DFT results

PbCdSeTe [R3m] by PBE -> theoretical E_LUMO − E_HOMO 0.099 eV